- Im-3m W(110) on Fd-3m La2Zr2O7(110): r2SCAN+rVV10 (remark: this method failed a lab check: work of separation) W_sep 1.12 J m⁻²
- F-43m ZnS(110) on P-3m1 Tm2O2S(01-11): r2SCAN+rVV10 W_sep 0.766 J m⁻², minimum interfacial distance 2.04 Å, interface dipole Δ 1.18 eV
- film of cubic TiRu(111) on trigonal Ho2O2Se(0001): r2SCAN+rVV10 (remark: this method failed a lab check: work of separation) W_sep 1.74 J m⁻²
- film of hexagonal NbB2(10-11) on hexagonal TaB2(10-11): r2SCAN+rVV10 W_sep 4.01 J m⁻², minimum interfacial distance 1.78 Å, contact potential difference Φ(NbB2) − Φ(TaB2) -0.102 eV
- Nb(110)/rutile-type MgF2(101): r2SCAN+rVV10 (remark: this method failed a lab check: a work of adhesion's change between two substrates) W_sep 0.850 J m⁻², Wad (capped at 2γ_metal) 0.852 J m⁻², contact angle 131 deg
- film of cubic KCl(100) on cubic MgSe2(100): r2SCAN+rVV10 W_sep 0.321 J m⁻², minimum interfacial distance 3.16 Å, interface dipole Δ -1.18 eV
- film of rutile RuO2(100) on hexagonal Ti2AlC(0001), fit 2: r2SCAN+rVV10 W_sep 5.94 J m⁻², minimum interfacial distance 1.89 Å, contact potential difference Φ(RuO2) − Φ(Ti2AlC) 0.965 eV
- Fm-3m NaBr(100) on R-3m TlBiS2(10-14): r2SCAN+rVV10 W_sep 0.480 J m⁻², minimum interfacial distance 2.86 Å, interface dipole Δ 0.0606 eV
- P21/m HfSe3(101) on P42/mbc PdSe(001): r2SCAN+rVV10 W_sep 0.642 J m⁻², minimum interfacial distance 2.45 Å, interface dipole Δ -0.129 eV
- film of cubic NaBr(100) on TiO2(100) [P4_2/mnm]: r2SCAN+rVV10 W_sep 0.192 J m⁻², minimum interfacial distance 2.67 Å, interface dipole Δ 0.225 eV
- film of tetragonal MgF2(110) on tetragonal KrF2(101): r2SCAN+rVV10 W_sep 0.405 J m⁻², minimum interfacial distance 2.06 Å, interface dipole Δ 1.50 eV
- film of trigonal MgCl2(0001) on tetragonal ZnF2(100): r2SCAN+rVV10 W_sep 0.187 J m⁻², minimum interfacial distance 3.04 Å, interface dipole Δ -0.145 eV